Simulation summary

Q: What does r2SCAN give for YCo3B in Pm-3m (nonmagnetic calculation)?
A: The ΔH_f is -0.12 eV per atom.